Calculated properties

1. W2AlN (space group P63/mmc), neutral W_Al, 32-atom cell, from the pure elements: PBEsol formation energy 1.23 eV
2. LaPd3Pt2 (space group P6/mmm): PBE (remark: doubtful: it includes the strain energy of another functional's geometry) formation enthalpy -0.60 eV atom⁻¹
3. Au, (311) slab, about 9 Å thick: PBE E_vac − EF 5.04 eV
4. ZrTi2N3 (space group Immm), (001) surface, 18.4 Å film: r2SCAN average nearest-neighbor distance 2.118 Å, slab thickness between the outermost nuclei 16.94 Å, shortest interatomic distance 2.019 Å
5. (10-10)-oriented hexagonal close-packed Zr surface, 11.0 Å film: PBEsol density of states within about 0.2 eV of the Fermi energy 1.365 states/eV per atom
6. Ti4SnGeO12 (space group C222): AM05 electron band mass 2.72 m_e
7. MgZn5S3Te3 (space group Pm), Cu substituting for Zn (site 2 of 5), 1 in 10: r²SCAN+rVV10 (remark: doubtful: the moment doesn't fit the electron count, so bands are partly filled on this k-mesh) total magnetic moment per cell 0.556 Bohr magnetons, maximum local spin moment 0.120 Bohr magnetons
8. B2NP (space group R3m), (11-20) surface, 8.7 Å film: r2SCAN VBM depth below vacuum 5.01 eV